Calculated properties

Q: What does DFT-r2SCAN give for Ca₂Co₃Cd [R3̄m, #166] (120° magnetic order) (remark: doubtful)?
A: The energy relative to the state initialized with parallel spins is 270.8 meV per Co atom.